Simulation summary

Q: What does r2SCAN+rVV10 give for (dimethylamino)trimethylsilane adsorbed on θ-TaN(0001), with a full layer of NH in the places of the next N (0.89 nm² cell) (remark: a structure isn't fully relaxed)?
A: The closest approach of the molecule's N to any surface H atom is 2.22 Å and the Q_Bader(adsorbate) is 0.00 e.

Task: estimate the r2SCAN+rVV10 result for tetrakis(dimethylamido)hafnium adsorbed on a full inhibitor layer of pinacolborane (bound by HBpin + H* → BC6H12O2* + H2; 1.7 per nm²), less one molecule per cell, on amorphous Si3N4 with 4.3 NH2 and 4.3 NH per nm² (1.16 nm² cell) (remark: crowded by its periodic images; one patch of a glass that a learned potential made; the slab has a lower form).
Answer: closest approach of the molecule's N to any surface H atom 1.98 Å, closest approach of the molecule's Hf to any surface N atom 2.51 Å, precursor Hf height relative to the top of the undisturbed layer (highest heavy atom) -2.2 Å and Q_Bader(adsorbate) -0.05 e

Task: estimate the r2SCAN+rVV10 result for tetrakis(dimethylamido)hafnium adsorbed on a full inhibitor layer of acetylacetone (enol) (bound by Hacac + OH* → C5H7O2* + H2O; 2.5 per nm²), less one molecule per cell, on disordered RuO2 layer on Ru(0001), with 3.8 OH per nm² (a model of ruthenium's native oxide) (1.57 nm² cell) (remark: one patch of a glass that a learned potential made).
Answer: closest approach of the molecule's N to any surface H atom 1.97 Å, precursor Hf height relative to the top of the undisturbed layer (highest heavy atom) -0.5 Å and Q_Bader(adsorbate) 0.11 e